Simulation summary

Q: What does r2SCAN+rVV10 give for a neutral vacant O site (VO) (site 2 of 2) in Mg2PbMnO6 [R3] (40-atom cell, from the pure elements) (remark: doubtful: it includes the strain energy of another functional's geometry)?
A: The formation energy is 2.26 eV.

Q: What does DFT-LDA give for a (001) film of VPd (about 12 Å thick, with Ag for the outermost Pd)?
A: The work function is 4.69 eV.

Task: estimate the DFT (PBEsol) result for a (010)-oriented surface of Fe2C [Pbcm] (4.9 Å film).
Answer: surface energy 3.36 J/m2

Task: estimate the BEEF-vdW result for IrCoAl2 [P4/mmm].
Answer: net magnetic moment 0.06 μB/atom

Q: What does r2SCAN+D3(BJ) give for a (10-10)-oriented surface of α-UO3 [P-3m1] (9.8 Å film)?
A: The electron affinity is 5.64 eV.

Q: What does HISS give for ordered In0.8Al0.2Sb [I-4m2]?
A: The calculated band gap is 0.97 eV.

Task: estimate the DFT (PBEsol) result for Ti2PtAl3 [P6_3/mmc].
Answer: elastic constant C13 93.39 GPa, elastic constant C33 287.5 GPa, elastic constant C44 90.92 GPa, largest spin moment on one atom 0.176 μB, Poisson's ratio (Hill average) 0.240 and longitudinal speed of sound in a polycrystal 6.327 km/s

Task: estimate the DFT (PBEsol) result for a neutral vacant In site (VIn) in Y2InSn2 [P4/mbm] (30-atom cell, from the pure elements) (remark: doubtful).
Answer: formation energy 0.50 eV

Q: What does r2SCAN meta-GGA give for MnAlSi [I4mm] (remark: doubtful)?
A: The mean electron effective mass is 1.03 m_e.

Task: estimate the PBEsol+SOC result for a (0001)-oriented surface of MnPt2Ni9 [P-3m1] (6.2 Å film).
Answer: work function 5.24 eV

Q: What does HISS give for a (111)-oriented surface of Cs2CeCl6 [Fm-3m] (12.2 Å film)?
A: The calculated smallest direct gap is 4.020 eV.

Q: What does PET-OMAD-S (machine-learned potential) give for La3W2N6 [I4/mmm]?
A: The lowest optical phonon at the zone centre (negative if imaginary) is 60.44 cm⁻¹.